DFT results

AgAlTiSe₄ (I4̄, #82) by LDA => strong-absorption edge at α = 10 × 10⁴ cm⁻¹ 1.536 eV, spectral reflectance at 589 nm 34.63 %, real part of the complex refractive index at 589 nm 3.379, Im(ñ) at 589 nm 1.225, real part of the complex refractive index at 193 nm 1.842, Im(ñ) at 193 nm 1.715
C6H9TlF3NO (P21/c) by optPBE-vdW (remark: doubtful) => mh* (harmonic average over directions) 6.728 m_e
In4AlP4Sb (Imm2), at 2 GPa by r2SCAN => cell volume per atom 25.5 Å³/atom
Mo₃ReS₆Te₂ (Imm2, #44) by rev-vdW-DF2 => DOS within ~0.4 eV of EF 0.289 states/eV per atom
BeCdPb2As4 (I-4) by PET-OMAD-S (machine-learned potential) => lowest optical phonon frequency at Γ (imaginary shown as negative) 43.17 cm^-1
K₃O₄F (I4/mmm, #139) by r2SCAN => calculated E_gap 0.00 eV
bismuth oxyfluoride (BiOF) (R3̄m, #166), on the lattice of HoOF by DD-RSH-CAM => calculated minimum direct band gap 5.248 eV; vs experimental value: unstrained BiOF (P4/nmm): band gap = 3.64 eV
K2CuAuCl6 (I4/mmm), +1.5% biaxial strain in the (001) plane by HSE06 => calculated minimum direct band gap 1.337 eV, E_strain 0.489 meV atom⁻¹, ⟨σ∥⟩ (tension positive) 0.470 GPa
B19 TiAu, +1.5% uniaxial strain along [010], other dimensions held by TASK => net magnetic moment μ 0.77 μ_B/atom
Rh5Cu2 (Immm), -1.2% uniaxial strain along [001] by r2SCAN (remark: doubtful: the average over energy may be far from the value at the Fermi level itself, and can even change the other way) => DOS within ~0.2 eV of EF 1.258 states/eV per atom
BaSrRhH₅ (Imm2, #44), -1.2% uniaxial strain along [100] by HSE06 => maximum first-shell Rh–neighbour separation r_max 1.811 Å, ⟨ε⊥⟩ 0.322 %
W₂CoAg (Pmm2, #25) by r2SCAN => maximum first-shell Ag–neighbour separation r_max 2.869 Å
Sc₂InSbO₆ (R3, #146) by HSE06 => calculated E_gap 3.11 eV
BaLa₂MnS₅ (I4/mcm, #140), spins alternating (101) planes by PBE0 => net magnetic moment μ 0.00 μ_B/atom
Ag₂ZnSiO₄ (Pc, #7), -1.6% biaxial strain in the (001) plane by HSE06 => calculated E_gap 2.22 eV
Sc₅GaTe₄ (I4/m, #87) by r2SCAN-L => DOS within ~0.2 eV of EF 0.540 states/eV per atom